Simulation summary

* RbTlZn$_2$Bi$_2$ (No. 164): DFT-PBEsol bulk modulus B$_0$ 26 GPa
* Ni$_3$Mn$_3$Ga$_2$ (No. 47): MACE-MPA-0 (machine-learned potential) (remark: not the ground state; doubtful: it relaxed to a cell whose proportions differ from the given one's by over 8%) bulk modulus B$_0$ 128 GPa
* LaCdPO (No. 166): MACE-MPA-0 (machine-learned potential) bulk modulus B$_0$ 94 GPa
* Eu$_2$Pt (No. 225): SevenNet-l3i5 (machine-learned potential) bulk modulus B$_0$ 46 GPa
* SrHg$_4$Ge$_3$ (No. 123): MACE-MPA-0 (machine-learned potential) bulk modulus B$_0$ 39 GPa
* Cd$_3$SnMgSe$_5$ (No. 160): PET-OMat-S (machine-learned potential) bulk modulus B$_0$ 56 GPa
* Fr$_3$HBr$_2$ (No. 164): PET-MAD-S 1.6+D3(BJ) (machine-learned potential) bulk modulus B$_0$ 12 GPa
* Ta2Mn4GeSi (P4/mmm), on the lattice of V2Mn4GeSi: PET-OMat-S (machine-learned potential) bulk modulus B$_0$ 321 GPa
* ordered Sn$_{0.5}$Ge$_{0.5}$O$_2$ (No. 65): SevenNet-0 (machine-learned potential) bulk modulus B$_0$ 197 GPa
* Hg$_2$Be$_3$S$_4$Se (No. 119): DFT-r2SCAN bulk modulus B$_0$ 77 GPa
* Cs$_2$TlBiCl$_6$ (No. 225): PET-OMAD-S+D3(BJ) (machine-learned potential) bulk modulus B$_0$ 21 GPa
* B6PBi3Sb2 (P3m1): GAM bulk modulus B$_0$ 88 GPa
* MnFe$_6$Co (No. 25): PET-OMat-S (machine-learned potential) bulk modulus B$_0$ 145 GPa
* HgPbSe (No. 156): DFT-PBEsol bulk modulus B$_0$ 24 GPa
* TiMo4Ge3 (I4/mmm), on the lattice of TiRu4Ge3: DFT-r2SCAN bulk modulus B$_0$ 300 GPa
* TiNbO4 (C2/m): SevenNet-0 (machine-learned potential) bulk modulus B$_0$ 140 GPa
* K3CeAs2S8 (P21/c): MACE-MPA-0 (machine-learned potential) bulk modulus B$_0$ 12 GPa
* Li$_2$HfBr$_6$ (No. 162): vdW-DF bulk modulus B$_0$ 14 GPa
* LaCu$_4$Sn$_2$ (No. 140): DFT-HSE06 bulk modulus B$_0$ 91 GPa
* Sr$_3$SnS (No. 221): AM05 bulk modulus B$_0$ 33 GPa
* Ti$_3$NbRu$_3$Co (No. 99): CHGNet 0.3.0 (machine-learned potential) bulk modulus B$_0$ 183 GPa
* KInTe (No. 63): DFT-PBEsol bulk modulus B$_0$ 21 GPa
* Mo$_2$FeGaN (No. 123): DFT-PBEsol bulk modulus B$_0$ 255 GPa
* CaSnS$_3$ (No. 221), at 12 GPa: DFT-PBEsol bulk modulus B$_0$ 115 GPa
* Co$_2$Pd$_2$Pt$_3$ (No. 44): PET-OMat-S (machine-learned potential) bulk modulus B$_0$ 184 GPa
* ordered Hf$_{0.5}$Ti$_{0.5}$NiSi (No. 160): MACE-MPA-0+D3(BJ) (machine-learned potential) bulk modulus B$_0$ 169 GPa
* MnZn$_3$Pt$_{12}$ (No. 229): DFT-PBEsol bulk modulus B$_0$ 247 GPa
* CdSe (No. 194): DFT-PBEsol bulk modulus B$_0$ 71 GPa; vs measured: CdSe (P63mc): bulk modulus = 53 GPa
* Cd₂Al₂SiGeO₈F₂ (C2): DFT-PBEsol bulk modulus B$_0$ 133 GPa
* AgInSiSe4 (I-4): DFT-r2SCAN bulk modulus B$_0$ 34 GPa
* BaHfN$_2$O$_8$ (No. 147): MACE-MPA-0 (machine-learned potential) bulk modulus B$_0$ 52 GPa
* HfTa$_3$ (No. 225): AM05 bulk modulus B$_0$ 182 GPa